Compound; Symmetry; Case; Functional; Remark; Result
trigonal Fe3Co2Mn; P-3m1, #164; +2% (10-10) biaxial strain, out-of-plane dimension fixed; LDA; -; "N(E) within ~0.2 eV of E_F 1.065 states/eV per atom; DOS spin polarization near E_F 28.86 %; maximum atom-resolved spin moment 2.641 μ_B"
tetragonal In2Ga2Al3Sb7; I-4m2, #119; -; PBE; doubtful: the gap is so narrow that the bands may be inverted; effective mass of electrons 0.02 mₑ
hexagonal TiMo3N4; P-6m2, #187; (0001) biaxial strain, ε = +0.75%; PBE; -; "length of lattice vector a 2.878 Å; lattice constant c 11.29 Å; crystal density 8.033 g cm⁻³; mean nearest-neighbour distance 2.157 Å; shortest bond length from Ti to its first coordination sphere 2.166 Å; largest Ti–ligand distance in the first coordination shell 2.166 Å"
monoclinic ordered YIn1.5Al0.5N3; Cm, #8; -; r2SCAN; -; effective mass of electrons 0.12 mₑ
In2B2N3As; Cm; -; PBE; -; V/N 13 Å³ per atom
monoclinic PdNi3Si4; Pm, #6; +2% (100) biaxial strain, out-of-plane dimension fixed; PBE; doubtful; E_strained − E_unstrained 10.04 meV per atom
cubic Na3Bi; -; -; PBEsol; -; compression modulus 20 GPa
Zn2NBr; -; two-dimensional (2D) nanosheet, under an in-plane biaxial strain of +1%; PBEsol; -; calculated E_g 0.6 eV
LiCuIn2Se4; I-4; -1.5% biaxial strain in the (001) plane; MS2; -; effective mass of electrons 0.11 mₑ
GeSi5; P3m1; -; PBEsol; -; calculated minimum direct band gap 1.352 eV
trigonal ordered Ga0.5Al0.5N; P3m1, #156; (0001) biaxial strain, ε = +0.8%; r2SCAN; -; "length of lattice vector a 3.172 Å; lattice constant c 15.21 Å; crystal density 4.689 g cm⁻³; mean nearest-neighbour distance 1.915 Å; shortest bond length from Al to its first coordination sphere 1.894 Å; largest Al–ligand distance in the first coordination shell 1.919 Å"
α-CsPbI3; Pm-3m; -; GW (G₀W₀@PBE); -; calculated minimum direct band gap 2.250 eV
orthorhombic CdGeH3F3; Pmmm, #47; -; PBE; -; V/N 15 Å³ per atom
hexagonal Sb2InP3; P-6m2, #187; -; MACE-MPA-0 (machine-learned potential); -; "c11 54.28 GPa; c12 59.72 GPa; c13 24.49 GPa; c33 85.80 GPa; c44 18.53 GPa"
trigonal Mo2Fe2NiSi4; P3m1, #156; -; PBEsol; -; calculated E_g 0.0 eV
tetragonal Ti5CoAl10; P4mm, #99; -; r2SCAN; -; heat of formation -0.4 eV/atom